According to PBE0-D3(BJ)//ωB97X-D3(BJ), the gas-phase ion-pair formation e⁻ + Si(OMe)3(acac) → Si(OMe)2(acac)⁺ + OCH3⁻ + e⁻ (acac: acetylacetonato) (remark: not checked against measurements) has a thermochemical threshold energy at 0 K of 6.95 eV.